We ran r2SCAN on CeRh2B2C [I4/mmm, tetragonal] and found that its electric field gradient (EFG) Vzz at carbon nuclei is -2.58 ×10²¹ V/m² and its electric field gradient asymmetry η at the carbon nucleus is 0.02.